Calculated properties

compound	case	functional	remark	result
Ge on (110) Si with Al substitution for either Ge or Si at the interface	0.8×10¹⁴ per cm²	r2SCAN	-	segregation energy from bulk Si -0.53 eV; segregation energy from bulk Ge 0.04 eV
Ti→Pt substitution at the TiC(111)∥4H-SiC(000-1) interface	0.76×10¹⁴ per cm²	r2SCAN	an idealized interface; this method failed its lab check on Si and Ge	E(solute at interface) − E(solute in bulk TiC) -1.22 eV; change in n-type Schottky barrier height (doped − undoped) 0.30 eV